Simulation summary

Task: estimate the r2SCAN+rVV10 result for initially adsorbate-free monoclinic ZrO2(-111) after uptake of 0.8 HCl per nm² (periodic surface cell, 1.33 nm² in area) (remark: from a provisional projection).
Answer: average O-Zr back-bond ICOHP before surface modification (bonds that stay intact, surface O that receives 1 added H) -6.47 eV and final-state average ICOHP of the unbroken back bonds to Zr of surface O atoms having 1 added H neighbours -3.90 eV